compound; symmetry; theory; result
BaIn3Sn2; C2/m; r2SCAN; "interband part of Im ε(ω) at a photon energy of 0.5 eV 47; interband part of Im ε(ω) at a photon energy of 0.75 eV 38; interband part of Im ε(ω) at a photon energy of 1 eV 39; interband part of Im ε(ω) at a photon energy of 1.25 eV 36; interband part of Im ε(ω) at a photon energy of 1.5 eV 33; interband part of Im ε(ω) at a photon energy of 2 eV 28"
PtSn2Bi2Se2; C2/m; r2SCAN+rVV10; "interband part of Im ε(ω) at a photon energy of 0.5 eV 40; interband part of Im ε(ω) at a photon energy of 0.75 eV 29; interband part of Im ε(ω) at a photon energy of 1 eV 17; interband part of Im ε(ω) at a photon energy of 1.25 eV 23; interband part of Im ε(ω) at a photon energy of 1.5 eV 23; interband part of Im ε(ω) at a photon energy of 2 eV 23"
Sc2PdCu; Fm-3m; r2SCAN; "interband part of Im ε(ω) at a photon energy of 3 eV 6.0; interband part of Im ε(ω) at a photon energy of 5 eV 9.9"
ZrTeS; P6_3mc; r2SCAN+rVV10; "interband part of Im ε(ω) at a photon energy of 3 eV 5.5; interband part of Im ε(ω) at a photon energy of 5 eV 9.1"
MgIrGa5; P4/mmm; r2SCAN; "interband part of Im ε(ω) at a photon energy of 3 eV 17; interband part of Im ε(ω) at a photon energy of 5 eV 9.4"
Sc2Pd2Ga3Ge; Cm; r2SCAN; "interband part of Im ε(ω) at a photon energy of 3 eV 13; interband part of Im ε(ω) at a photon energy of 5 eV 9.5"
SrAuZn2Sn; I4mm; r2SCAN; "interband part of Im ε(ω) at a photon energy of 0.5 eV 15; interband part of Im ε(ω) at a photon energy of 0.75 eV 15; interband part of Im ε(ω) at a photon energy of 1 eV 16; interband part of Im ε(ω) at a photon energy of 1.25 eV 15; interband part of Im ε(ω) at a photon energy of 1.5 eV 22; interband part of Im ε(ω) at a photon energy of 2 eV 23"
Ti4Mn3Ru; Pmmm; r2SCAN; "interband part of Im ε(ω) at a photon energy of 0.5 eV 70; interband part of Im ε(ω) at a photon energy of 0.75 eV 51; interband part of Im ε(ω) at a photon energy of 1 eV 38; interband part of Im ε(ω) at a photon energy of 1.25 eV 27; interband part of Im ε(ω) at a photon energy of 1.5 eV 22; interband part of Im ε(ω) at a photon energy of 2 eV 20"
Zr3N2; P-3m1; r2SCAN; "interband part of Im ε(ω) at a photon energy of 3 eV 9.5; interband part of Im ε(ω) at a photon energy of 5 eV 5.6"
Er3Pt4; R-3; r2SCAN; "interband part of Im ε(ω) at a photon energy of 3 eV 13; interband part of Im ε(ω) at a photon energy of 5 eV 7.4"
Fe15Si; Pm-3m; r2SCAN; "interband part of Im ε(ω) at a photon energy of 3 eV 15; interband part of Im ε(ω) at a photon energy of 5 eV 6.1"
Sc3Ru3Ge2P; P-62m; r2SCAN; "interband part of Im ε(ω) at a photon energy of 0.5 eV 6.9; interband part of Im ε(ω) at a photon energy of 0.75 eV 3.0; interband part of Im ε(ω) at a photon energy of 1 eV 10; interband part of Im ε(ω) at a photon energy of 1.25 eV 17; interband part of Im ε(ω) at a photon energy of 1.5 eV 20; interband part of Im ε(ω) at a photon energy of 2 eV 18"